Calculated properties

PET-OMat-S (machine-learned potential) gives Co6PtNi (P-6m2) an elastic tensor component C44 of 79.91 GPa, an isotropic Poisson ratio (VRH) of 0.249, a polycrystalline P-wave velocity of 5.040 km/s, a polycrystalline shear wave velocity of 2.914 km/s and a Debye temperature from elastic wave velocities of 426.5 K. DFT (PBEsol) predicts that LaY3Si6N8O6 (Cm) has a mean distance between the lanthanum site and the 9 closest atoms of 2.643 angstrom.